Within r2SCAN+rVV10 on r2SCAN geometries, an extra Mo atom in amorphous silicon oxycarbide with 9% C and no H (charge +1, mean over cells) (remark: not checked against measurements; the glass is a bond-switching model; a lower path may be missing) is found to have a barrier to migrate 10 Å from its lowest site of 2.21 eV.

interstitial Mg in a-SiCN:H with 39 at.% H (charge state 0, averaged over cells) was studied in r2SCAN+rVV10 on r2SCAN geometries (remark: not checked against measurements; the glass is a bond-switching model; a lower path may be missing), where its barrier to migrate 10 Å from its lowest site equals 2.77 eV.

Within DD-PBE0 on r2SCAN geometries, the Na interstitial defect in hydrogenated amorphous silicon nitride with excess Si (SiN:H, 13 at.% H) (charge state +1, averaged over cells) (remark: not checked against measurements; the glass is a bond-switching model; a lower path may be missing) is found to have a barrier to migrate 10 Å from its lowest site of 2.27 eV.

an Al atom dissolved interstitially in amorphous AlN (charge state +3, averaged over cells) was studied in r2SCAN meta-GGA (remark: not checked against measurements; a learned potential made the glass; a lower path may be missing), where its barrier to migrate 10 Å from its lowest site equals 3.65 eV.